Simulation summary

1. CoPtNi3Cu2Al7 in No. 38: r²SCAN (remark: doubtful: it includes the strain energy of another functional's geometry) formation enthalpy -0.60 eV atom⁻¹
2. PdNi3Se6 in No. 146, point defect Va_{Ni}^{0} (site 3 of 3), 30 atoms per supercell: r²SCAN average outward displacement of the defect's nearest neighbors -0.001 Å, maximum atomic displacement in the host lattice 0.177 Å
3. Mn2Al3Cd9 in No. 5: GGA-PBEsol mean atomic volume 18.9 Å³ per atom
4. TiSnSSe3 in No. 6, sheet, layer number N = 1: LDA DOS within ~0.2 eV of EF 0.223 states/eV per atom
5. AgAuCl4 in No. 15, sheet, 2-layer stack: r²SCAN+D3(BJ) ionization energy 7.01 eV
6. FeCuO3 in No. 148, (0001) slab, 13.6 Å slab: LDA+U (remark: not the ground state) largest on-site spin moment 3.497 Bohr magnetons
7. Au3TaSe4 in No. 215, vanadium substituting for tantalum, substituted fraction x = 1/4: r²SCAN calculated largest energy gap near the Fermi level 0.641 eV, calculated HOMO-LUMO gap 0.641 eV
8. Mg2AgGaS4 in No. 121: SevenNet-0 (machine-learned potential) formation enthalpy -0.96 eV atom⁻¹
9. Ti2V2AlN3 in No. 194, point defect S_{N} (next to 6 Ti), 5.56% S substitution: HSE (remark: doubtful: the cell isn't fully relaxed) DOS within ~0.4 eV of EF 0.379 states/eV per atom
10. CsCl-type CoSi in Pm-3m: WC DOS within ~0.4 eV of EF 0.681 states/eV per atom, spin polarization P close to the Fermi level -36.91 %, largest on-site spin moment 0.477 Bohr magnetons
11. Zn4Hg4SeSTe6 in No. 8: GGA-PBEsol mixing energy relative to Zn2Hg2SeTe3 and Zn2Hg2STe3 in the P3m1 structure -0.379 meV per atom
12. Cd4Hg3Se3Te4 in No. 8: MS-B86bl calculated HOMO-LUMO gap 0.000 eV
13. Hf5SnSb2 in No. 15, point defect Ge_{Sn}, substituted fraction x = 1/4: MS-PBEl (remark: doubtful: it includes the strain energy of another functional's geometry) substitution energy E_sub -0.85 eV
14. LaAuO3 in No. 11, point defect Va_{O}^{0} (4-fold site), 30 atoms per supercell, pure elements as reference: MACE-MPA-0 (machine-learned potential) E_f 2.59 eV
15. Ag2Cu7 in No. 148, point defect Au_{Cu} (next to 6 Ag and 6 Cu), substituted fraction x = 1/28: r²SCAN+SOC DOS within ~0.4 eV of EF 0.285 states/eV per atom
16. ScPtNiGa in No. 187, (11-20) slab, 10.4 Å slab: BEEF-vdW DOS within ~0.2 eV of EF 0.621 states/eV per atom
17. Mg2MnCl6 in No. 12, sheet, layer number N = 1: PBEsol+DMFT maximum long-time d-shell magnetic moment in the paramagnetic phase 4.868 Bohr magnetons, maximum instantaneous local moment of a d shell 4.881 Bohr magnetons
18. AuSnSbTe3 in P21/m: GGA-PBEsol formation enthalpy -0.11 eV atom⁻¹
19. Re3Fe3AlGa in No. 69: GGA-PBEsol DOS within ~0.4 eV of EF 0.944 states/eV per atom, spin polarization P close to the Fermi level -13.84 %, largest on-site spin moment 2.202 Bohr magnetons
20. AcCuTeO6 in No. 149: r²SCAN+D3(BJ) (remark: doubtful) hole conductivity effective mass (directional harmonic mean) 4.996 m₀
21. AlNbO4 in No. 216, point defect Va_{Al}^{0}, 24 atoms per supercell, pure elements as reference: GGA-PBEsol E_f 14.58 eV
22. MgZn5Se2Te4 in No. 156, point defect Mg_{Se}^{0} (site 2 of 2), 36 atoms per supercell: RS-DDH (remark: doubtful: the moment doesn't fit the electron count, so bands are partly filled on this k-mesh) calculated largest energy gap near the Fermi level 0.500 eV, calculated HOMO-LUMO gap 0.000 eV, net spin magnetic moment per cell 1.5 Bohr magnetons, largest on-site spin moment 0.123 Bohr magnetons
23. BaRuP in No. 129: GGA-PBEsol bulk modulus K 37 GPa
24. Pt13Ag3 in No. 187, point defect Va_{Pt}^{0} (next to 2 Ag and 10 Pt), supercell of 48 atoms, under platinum-rich conditions: HSE (remark: doubtful: it includes the strain energy of another functional's geometry) E_f 1.20 eV
25. ScTiIr in No. 189: r²SCAN unit cell dimension a 6.552 Å, lattice parameter c 4.378 Å, crystallographic density Dx 8.725 g cm⁻³, average distance from each atom to its closest neighbor 2.615 Å, separation of the closest pair of atoms 2.494 Å
26. Ta2Co3 in Fdd2: HSE DOS within ~0.4 eV of EF 0.545 states/eV per atom
27. Ge2SbTe4 in No. 2, point defect Cl_{Te} (5-fold site), substituted fraction x = 1/20: HSE substitution energy E_sub -1.07 eV
28. TaMo3Se6Te2 in No. 187: r²SCAN+rVV10 DOS within ~0.4 eV of EF 0.263 states/eV per atom
29. Nb4InC2Se in No. 187, (11-20) slab, 4.8 Å slab: r²SCAN DOS within ~0.2 eV of EF 0.462 states/eV per atom
30. Nb2Ir2In in No. 127, (100) slab, 11.5 Å slab: rev-vdW-DF2 DOS within ~0.2 eV of EF 0.821 states/eV per atom
31. Nb2WCrC2 in No. 99, (110) slab, 8.9 Å slab: r²SCAN workfunction 4.44 eV
32. Cs3RbNi2Bi4 in No. 38: HSE (remark: doubtful: it includes the strain energy of another functional's geometry) mixing energy relative to Cs2NiBi2 and Rb2NiBi2 in the Cmcm structure -6.435 meV per atom